Calculated properties

Q: What does r2SCAN give for 1T-PdSe$_{2}$ [P-3m1, #164] (+1.5% [0001]/[1-100] shear strain)?
A: The density of states within about 0.2 eV of the Fermi level is 0.371 states/eV per atom, the mean Fermi velocity is 5.019 10⁵ m/s, the energy relative to the unstrained cell is 0.211 meV/atom and the shear stress is 0.204 GPa.

Task: estimate the HSE06 result for trigonal SrSbAs [P3m1, #156].
Answer: computed band gap 0.00 eV

Task: estimate the r²SCAN+SOC result for tetragonal ZrNbGe [P4/nmm, #129].
Answer: volume 18.7 Å³ per atom

Task: estimate the PET-OMAD-S (machine-learned potential) result for tetragonal ZrTaSi [I4/mmm, #139].
Answer: volume 17.8 Å³ per atom

Task: estimate the HSE06 result for CdCoS2 [P-4m2, tetragonal] (remark: not the ground state).
Answer: hole mass (harmonic mean over directions) 0.834 m_e and largest spin moment on one atom 2.672 μB

Task: estimate the MS0 result for Sr2Ca4Te5Se [C2/m].
Answer: hole mass (harmonic mean over directions) 0.401 m_e and energy of mixing from SrCa2Te3 and SrCa2Se3 in the Immm structure 10.77 meV/atom

Q: What does r2SCAN give for tetragonal NaAlPo$_{2}$ [I4/mcm, #140]?
A: The volume is 31.9 Å³ per atom.

Task: estimate the AM05 result for cubic Mg$_{3}$GaN [Pm-3m, #221].
Answer: lowest optical phonon at the zone centre (negative if imaginary) 154.7 cm⁻¹